## SiOCH, modeled as methylated amorphous SiO2 with 2.8 Si-CH3 and 1.4 OH per nm², reaction O-H* + Ru(dmpd)2 → O-Ru(dmpd)* + Hdmpd (Ru(dmpd)2 = bis(2,4-dimethylpentadienyl)ruthenium), 1.45 nm² periodic slab, gas held at 10 Pa
transition-state theory on optB88-vdW//r2SCAN+rVV10 results
remark: r2SCAN+rVV10 missed its lab check on sticking probabilities; one patch of a glass that a learned potential made; the saddle may be that of another motion; the slab may have a lower form
log10 of the net turnover frequency in s⁻¹ at 150 °C, neglecting competing reactions: -3.5
log10 of the net turnover frequency in s⁻¹ at 250 °C, neglecting competing reactions: -2.9
log10 of the net turnover frequency in s⁻¹ at 350 °C, neglecting competing reactions: -2.5
log10 of the net turnover frequency in s⁻¹ at 450 °C, neglecting competing reactions: -2.2